{"compound": "polar orthorhombic Hf0.25Zr0.75O2 (space group 29) with a cation-site Ce fraction of 6.25%", "system": "unstressed, one Zr23Hf7Ce2O64 SQS, +P to −P along the lowest unconstrained path located, 32 f.u. switched", "method": "HSE06 on r2SCAN+rVV10 geometries", "calculated band gap (at the transition state) [eV]": 4.09}